{"compound": "cubic Cu₃Li₃P₂Se₈", "space_group": "I-43m, cubic", "method": "r2SCAN+rVV10", "compression modulus [GPa]": 47}